In3Al3Si5O16 (space group P21) | r2SCAN | formation energy per atom -2.7 eV atom⁻¹
LaCI (space group C2/m) | r2SCAN | formation energy per atom -1.1 eV atom⁻¹
Tc3Ru (space group Pm-3m) | r2SCAN | formation energy per atom 0.0 eV atom⁻¹
Sc3Nb2Sn3B (space group P63/mcm) | r2SCAN | formation energy per atom -0.5 eV atom⁻¹
In2Al2Sb2O7 (space group P-3m1) | HSE06 | formation energy per atom -1.8 eV atom⁻¹
Li2RhAl (space group F-43m) | r2SCAN | formation energy per atom -0.5 eV atom⁻¹
PaSbO4 (space group I41/amd) | r2SCAN | formation energy per atom -2.7 eV atom⁻¹
AuGa4 (space group Ccce) | r2SCAN | formation energy per atom -0.1 eV atom⁻¹
wurtzite CuH | r2SCAN | formation energy per atom 0.1 eV atom⁻¹ [experiment: formation enthalpy = 5.1 kcal/mol (298 K)]
Tc4Pt5B (space group R3m) | r2SCAN | formation energy per atom -0.1 eV atom⁻¹
YPtGa (space group Pnma) | r2SCAN | formation energy per atom -1.2 eV atom⁻¹
ThPa3Co4Sn4 (space group P-4m2) | r2SCAN | formation energy per atom -0.4 eV atom⁻¹
HI (space group P-4) | r2SCAN+D4 | formation energy per atom 0.0 eV atom⁻¹
LiMoSbO6 (space group Pbcn) | r2SCAN | formation energy per atom -1.9 eV atom⁻¹
ZrVGe (space group I4/mmm) | r2SCAN | formation energy per atom -0.7 eV atom⁻¹
NiB (space group Cmcm) | r2SCAN | formation energy per atom -0.2 eV atom⁻¹ [experiment: formation enthalpy = -46.4 kJ/mol (orthorhombic, 298 K)]
Ni3ZnInS2 (space group R-3m) | r2SCAN | formation energy per atom -0.4 eV atom⁻¹
ordered ZrSe1.5S0.5 (space group Pm) | HSE06+D3 | formation energy per atom -1.6 eV atom⁻¹
Li2BaGeSe4 (space group I-42m) | r2SCAN+rVV10 | formation energy per atom -1.3 eV atom⁻¹
TlInBi (space group P63/mmc) | r2SCAN | formation energy per atom 0.0 eV atom⁻¹
RbTlSrCr2O8 (space group R3m) | r2SCAN+rVV10 | formation energy per atom -2.2 eV atom⁻¹
Pb2Cl3F (space group P-4m2) | r2SCAN | formation energy per atom -1.6 eV atom⁻¹
B2P2O7F2 (space group P1) | r2SCAN | formation energy per atom -2.5 eV atom⁻¹
Nb2C (space group Pnma) | r2SCAN | formation energy per atom -0.6 eV atom⁻¹ [experiment: Nb2C (phase not stated): formation enthalpy = -45.4 kcal/mol (298 K)]